First-principles data

* tetragonal ZrGeAs [P4/nmm, No. 129], spin-orbit: if heavy: r2SCAN meta-GGA phonon-limited resistivity at 300 K along the best direction in r2SCAN, with any correction for spin-orbit coupling 14.75 μΩ cm, ratio of the highest to the lowest resistivity by direction in r2SCAN, with any correction for spin-orbit coupling 6.62, phonon-limited resistivity at 77 K by Ziman's formula 2.94 μΩ cm, rise of the phonon-limited resistivity with temperature at 300 K in r2SCAN, with any correction for spin-orbit coupling 0.366 % per K, Drude lifetime of the electrons at 300 K in r2SCAN, with any correction for spin-orbit coupling 9.3 fs, plasma energy in r2SCAN, with any correction for spin-orbit coupling 5.06 eV
* trigonal Li2Ca3Sc4O8 [P-3m1, No. 164]: r2SCAN meta-GGA net moment 0.00 μB/atom